HSE06 predicts that intermetallic Ag4Al (Immm) has an energy of formation of 0.0 eV per atom.